{"formula": "melt-quenched amorphous InGaZnO4 (quench rate 3 K/ps)", "case": "In atom (bonded to 5 O; to 6 O without the defect; 2.39 Å from the defect) at an O vacancy (charge 0; the missing O was bonded to 3 In; nearest metals In at 1.7 Å, In at 2.1 Å, In at 2.4 Å, Ga at 2.9 Å and Ga at 3.5 Å)", "xc": "LAK on r2SCAN geometries", "remark": "such values missed their lab check, which had only other elements; a learned potential made the glass", "¹¹⁵In quadrupolar coupling constant C_Q [MHz]": 381}
{"formula": "the aqueous cleavage of the Si-O bond of SiF3-OSiH3 (a cluster model of SiO2) by HF2⁻ with NH4⁺", "case": "3 further explicit waters, etchant at 1 mol/L, its parts already together, associative path", "xc": "ωB97M-V/C-PCM//B3LYP-D4", "remark": "this method missed its lab check", "relative Gibbs energy of the pre-reactive complex (25 °C, separated reactants as zero) [kJ/mol]": 27.0, "ΔG‡(TS1) vs. separated reactants (Si–F formation + H transfer, 25 °C) [kJ/mol]": 29.3, "G(first intermediate, adduct) − G(separated reactants) at 25 °C [kJ/mol]": -11.9, "Gibbs free energy of TS2 (Si–F bond formation and 3 H transfers) relative to the separated reactants at 25 °C [kJ/mol]": 10.5, "relative Gibbs energy of the adduct INT2 (25 °C, separated reactants as zero) [kJ/mol]": -29.6, "G_rel of the 3rd TS (Si-O bond-breaking step, T = 25 °C, zero at isolated reactants) [kJ/mol]": -13.1}
{"formula": "elementary step Ir(CH2CHCH2)3* + O* → Ir(CH2CHCH2)2(CH2CHCH)* + OH* on Ir(111)", "xc": "harmonic transition-state theory on RPBE//rev-vdW-DF2", "log10 k_fwd (s⁻¹ per site, unit coverages) at 200 °C": 3.2, "log10 k_fwd (s⁻¹ per site, unit coverages) at 300 °C": 5.0, "log10 k_fwd (s⁻¹ per site, unit coverages) at 400 °C": 6.2, "log10 of the reverse rate coefficient in s⁻¹ per surface site at 300 °C, for unit coverages of the reacting species": -4.8}
{"formula": "gaseous TaO(NMe2)3", "xc": "PBE0-D3(BJ)", "permanent dipole moment [D]": 3.72, "HOMO level [eV]": -5.87, "calculated ΔE_HOMO-LUMO [eV]": 5.48, "zero-point energy (ZPE) [kJ/mol]": 652.4, "absolute entropy at 298 K (standard state) [J/(mol K)]": 538, "strongest infrared absorption peak, harmonic wavenumber [cm-1]": 2982}
{"formula": "titanium mononitride (TiN)", "sg": "No. 225", "case": "Pd replacing Ti at the metal-centered coherent twin boundary (cations on the twin plane), (111),", "xc": "r²SCAN", "remark": "not checked against measurements; the reference site may not be converged; a lower structure may be missing", "segregation energy at the site closest to the fault plane (negative = bound) [eV]": -0.366, "Δγ per 1% of sites (dilute random solution estimate) [mJ/m²]": 3.8}
{"formula": "amorphous phase of In-Ga-Zn-O with 1:1:2 cation stoichiometry", "case": "In atom (bonded to 6 O at 2.06 to 2.49 Å), defect-free, quenched sample 2", "xc": "r2SCAN with semicore states", "remark": "such values missed their lab check, which had only other elements; a learned potential made the glass", "¹¹⁵In quadrupolar coupling constant C_Q [MHz]": 417}
{"formula": "reaction ZrCl(OH)2⁺(g) → Zr(OH)2⁺(g) + Cl(g)", "xc": "ωB97M-V//ωB97X-D3(BJ)", "remark": "not checked against measurements", "dissociation energy at 0 K [eV]": 4.69}
{"formula": "Si(100)-(2×1), with one Cl on each dimer atom", "case": "etch step (*Si)2SiCl2 → the surface without it + SiCl2(g) (SiCl2 leaving; once the site has reacted with 1 HCl), 1.18 nm² cell", "xc": "r2SCAN+rVV10", "remark": "not checked against measurements; includes the strain of a crowded layer", "reaction energy excluding product desorption [eV]": 2.28}